Al6As5Sb (C222, no. 21) by PET-OMAD-S+D3(BJ) (machine-learned potential) -> lowest q = 0 optical phonon frequency ν_opt (minus sign if imaginary) 70.11 1/cm, average κ_L at 300 K 34.03 W/m·K, Tr(κ_L)/3 at 300 K with zero isotopic mass variance 34.33 W/m·K
ScVO4 (P2/c, no. 13), -2.4% uniaxial strain along [010], other dimensions held by DFT (r2SCAN) -> lowest q = 0 optical phonon frequency ν_opt (minus sign if imaginary) 124.3 1/cm, average high-frequency dielectric constant 6.098, direction-averaged n(0) 2.469
L12 Au3Cu by EAM (force field) -> lowest q = 0 optical phonon frequency ν_opt (minus sign if imaginary) 82.80 1/cm
HfTi2Hg3 (P4/mmm, no. 123) by DFT (r2SCAN) -> lowest q = 0 optical phonon frequency ν_opt (minus sign if imaginary) 56.49 1/cm
SrSb2Sc2O7 (R32, no. 155) by DFT (r2SCAN) -> lowest q = 0 optical phonon frequency ν_opt (minus sign if imaginary) 39.05 1/cm, average high-frequency dielectric constant 3.423, direction-averaged n(0) 1.850
Sr2Sc2O5 (C2/m, no. 12), on the lattice of Ba2Sc2O5 by DFT (r2SCAN) -> lowest q = 0 optical phonon frequency ν_opt (minus sign if imaginary) 59.04 1/cm, average high-frequency dielectric constant 3.568, direction-averaged n(0) 1.889
Be2SnSiAs4 (I-4, no. 82), -0.8% biaxial strain in the (110) plane by hybrid DFT (HSE06) -> lowest q = 0 optical phonon frequency ν_opt (minus sign if imaginary) 99.98 1/cm
Si3C (C2/m, no. 12), +1.5% biaxial strain in the (001) plane by PET-OMat-S (machine-learned potential) -> lowest q = 0 optical phonon frequency ν_opt (minus sign if imaginary) 96.25 1/cm
Sn7C (P-43m, no. 215), +1.5% shear strain between [001] and [110] by DFT (r2SCAN) -> lowest q = 0 optical phonon frequency ν_opt (minus sign if imaginary) 44.17 1/cm
InGaAlN3 (P3m1, no. 156), -2% biaxial strain in the (11-20) plane by DFT (r2SCAN) -> lowest q = 0 optical phonon frequency ν_opt (minus sign if imaginary) 91.79 1/cm, average κ_L at 300 K 69.64 W/m·K, κ_ph(300 K) perpendicular to the c axis 83.97 W/m·K, κ_ph ∥ c at 300 K 40.99 W/m·K, Tr(κ_L)/3 at 300 K with zero isotopic mass variance 71.64 W/m·K
Fe7Ga (Fm-3m, no. 225) by DFT (r2SCAN) -> lowest q = 0 optical phonon frequency ν_opt (minus sign if imaginary) 116.1 1/cm
Pb2Sb2O4BrCl (Amm2, no. 38), -0.8% uniaxial strain along [001] by DFT (PBEsol) -> lowest q = 0 optical phonon frequency ν_opt (minus sign if imaginary) 59.84 1/cm, average high-frequency dielectric constant 6.239, direction-averaged n(0) 2.498
HfTi2GeO8 (Pmmm, no. 47) by DFT (PBEsol) -> lowest q = 0 optical phonon frequency ν_opt (minus sign if imaginary) -190.1 1/cm
CsRbHOI (Cm, no. 8) by SevenNet-l3i5 (machine-learned potential) -> lowest q = 0 optical phonon frequency ν_opt (minus sign if imaginary) 26.00 1/cm
Mg2HgZn3Se6 (P3m1, no. 156) by DFT (r2SCAN) -> lowest q = 0 optical phonon frequency ν_opt (minus sign if imaginary) 20.96 1/cm, average κ_L at 300 K 2.784 W/m·K, κ_ph(300 K) perpendicular to the c axis 3.771 W/m·K, Tr(κ_L)/3 at 300 K with zero isotopic mass variance 2.927 W/m·K
Fe7Ni (R-3m, no. 166) by SevenNet-l3i5 (machine-learned potential) -> lowest q = 0 optical phonon frequency ν_opt (minus sign if imaginary) 119.7 1/cm
KTlBa2Br6 (R3, no. 146), on the lattice of KTlPb2Br6 by hybrid DFT (HSE06) -> lowest q = 0 optical phonon frequency ν_opt (minus sign if imaginary) 27.37 1/cm
HfW2N (Cmmm) by HSE03 -> lowest q = 0 optical phonon frequency ν_opt (minus sign if imaginary) 94.63 1/cm
CdHgZn2Se4 (P3m1) by PET-OMat-S (machine-learned potential) -> lowest q = 0 optical phonon frequency ν_opt (minus sign if imaginary) 23.75 1/cm
Y2N (R-3m) by hybrid DFT (HSE06) -> lowest q = 0 optical phonon frequency ν_opt (minus sign if imaginary) 138.1 1/cm
FeAuF6 (R-3, no. 148), +1.6% biaxial strain in the (10-10) plane by DFT (r2SCAN) -> lowest q = 0 optical phonon frequency ν_opt (minus sign if imaginary) 105.8 1/cm
SrMgAu2Ga2 (P-3m1, no. 164) by SevenNet-0 (machine-learned potential) -> lowest q = 0 optical phonon frequency ν_opt (minus sign if imaginary) 35.01 1/cm
HfZrHgIn (I4/mmm, no. 139), at 15 GPa by DFT (r2SCAN) -> lowest q = 0 optical phonon frequency ν_opt (minus sign if imaginary) 93.89 1/cm
CsMg4Bi3 (P4/mmm, no. 123) by DFT (r2SCAN) -> lowest q = 0 optical phonon frequency ν_opt (minus sign if imaginary) 39.15 1/cm
AgAuAl2O4 (P-6m2, no. 187), at 10 GPa by DFT (r2SCAN) -> lowest q = 0 optical phonon frequency ν_opt (minus sign if imaginary) 49.90 1/cm, average κ_L at 300 K 56.82 W/m·K, κ_ph(300 K) perpendicular to the c axis 65.94 W/m·K, κ_ph ∥ c at 300 K 38.60 W/m·K, Tr(κ_L)/3 at 300 K with zero isotopic mass variance 57.24 W/m·K
SiHF3 (Cmc21, no. 36), at 3 GPa by HSE06+D3 -> lowest q = 0 optical phonon frequency ν_opt (minus sign if imaginary) 60.48 1/cm
ordered MgS0.8Te0.2 (I-4m2, no. 119), +2.25% biaxial strain in the (001) plane, other dimensions held by DFT (r2SCAN) -> lowest q = 0 optical phonon frequency ν_opt (minus sign if imaginary) 58.33 1/cm
ScFe4Au (F-43m) by MACE-MPA-0 (machine-learned potential) -> lowest q = 0 optical phonon frequency ν_opt (minus sign if imaginary) 98.29 1/cm
CdZn4S2Te3 (R3m, no. 160), +1.6% biaxial strain in the (10-10) plane by hybrid DFT (HSE06) -> lowest q = 0 optical phonon frequency ν_opt (minus sign if imaginary) 29.72 1/cm
SrNiF6 (R-3, no. 148) by DFT (r2SCAN) -> lowest q = 0 optical phonon frequency ν_opt (minus sign if imaginary) 101.7 1/cm, average high-frequency dielectric constant 2.691, direction-averaged n(0) 1.641
Ba2Ga (I4/mmm, no. 139) by PET-MAD-S 1.6 (machine-learned potential) -> lowest q = 0 optical phonon frequency ν_opt (minus sign if imaginary) 55.69 1/cm
Na2CaSnSTe3 (Cm, no. 8), +3% biaxial strain in the (100) plane by DFT (PBEsol) -> lowest q = 0 optical phonon frequency ν_opt (minus sign if imaginary) 25.17 1/cm